gas-phase reaction Sc(OEt)3 → Sc(OEt)2 + OEt by PBE0-D3(BJ) (remark: not checked against measurements) => bond dissociation enthalpy at 298 K 448.0 kJ/mol, reaction entropy at 298 K and 1 bar 160 J/(mol K)
gas-phase reaction HfCp2Cl2 → HfCp2Cl + Cl by CCSD(T)//PBE0-D3(BJ) (remark: not checked against measurements) => bond dissociation enthalpy at 298 K 448.6 kJ/mol
gas-phase reaction ZrCl4(PMe3) → ZrCl4 + PMe3 by ωB97M(2)//PBE0-D3(BJ) (remark: not checked against measurements) => bond dissociation enthalpy at 298 K 98.8 kJ/mol
gas-phase reaction SiF3(OSiMe3) → SiF3 + OSiMe3 by r2SCAN-D4//PBE0-D3(BJ) (remark: not checked against measurements) => bond dissociation enthalpy at 298 K 576.4 kJ/mol
gas-phase reaction SnCl3(OSiMe3) → SnCl3 + OSiMe3 by ωB97M(2)//PBE0-D3(BJ) (remark: not checked against measurements) => bond dissociation enthalpy at 298 K 391.3 kJ/mol
gas-phase reaction ZnCl2(PMe3) → ZnCl2 + PMe3 by ωB97M-V//PBE0-D3(BJ) (remark: not checked against measurements) => bond dissociation enthalpy at 298 K 94.0 kJ/mol, Gibbs energy of reaction at 298 K and 1 bar 58 kJ/mol, Gibbs energy of reaction at 500 K and 1 bar 31 kJ/mol, Gibbs energy of reaction at 700 K and 1 bar 4 kJ/mol
gas-phase reaction AlMeCl2(NCMe) → AlMeCl2 + MeCN, NCMe: acetonitrile by PBE0-D3(BJ) (remark: this method missed its lab check) => bond dissociation enthalpy at 298 K 99.9 kJ/mol, reaction entropy at 298 K and 1 bar 133 J/(mol K)
gas-phase reaction WF5Cl → WF4Cl + F by ωB97M-V//PBE0-D3(BJ) => bond dissociation enthalpy at 298 K 437.1 kJ/mol, Gibbs energy of reaction at 298 K and 1 bar 391 kJ/mol, Gibbs energy of reaction at 500 K and 1 bar 359 kJ/mol, Gibbs energy of reaction at 700 K and 1 bar 327 kJ/mol